Simulation summary

O3 V1 Zn1 (No. 2), (0 1 0) surface plane, terminated by O over VO
functional: r²SCAN
γ_surf: 0.89 J/m^2